Calculated properties

With HSE06, we obtain for Cs$_3$NaU$_2$S$_6$ (space group C2/m) a calculated band gap of 2.39 eV.
With HSE06, we obtain for VRhSn (space group F$\bar{4}$3m) a calculated band gap of 1.31 eV.
Calculations on SrPdPtSn (space group R3m) with HSE06 yield a calculated band gap of 0.00 eV.
Calculations on BiAuOS (space group P2$_1$) with HSE06 yield a calculated band gap of 1.98 eV.